Calculated properties

compound	system	theory	remark	binding energy (positive if bound) relative to interstitial H 6.5 Å into the Si (Fermi level at the VBM of Si) [eV]	binding energy (positive if bound) relative to interstitial H 6.5 Å into the Si (Fermi level at mid-gap of Si) [eV]	binding energy (positive if bound) relative to interstitial H 6.5 Å into the Si (Fermi level at the CBM of Si) [eV]
Si dangling bond (backed by two Si and one O) with added H near the interface of HfO2/SiO2 on Si(001)	0.6 Å deep in Si, interface 1, top SiO2/Si(001) interface	HSE06	one site in one model; a lower structure may be missing; this method missed its lab check	1.68	2.65	2.54